Calculated properties

We ran B3LYP-D4/C-PCM with 12 explicit outer waters on the [Co(C3H3O4)(H2O)5]2+ cation in aqueous media (octahedral, singlet, ligand bound by 1 carboxyl O, protonated at carboxyl O; ligand, in any protonation state: malonate) (remark: a structure keeps a stray imaginary mode) and found that its mean bond length from Co to the ligand's carboxyl O is 1.906 Å, its mean bond length from Co to water is 1.920 Å, its number of hydrogen bonds donated to the outer waters is 9 and its number of hydrogen bonds accepted from the outer waters is 2.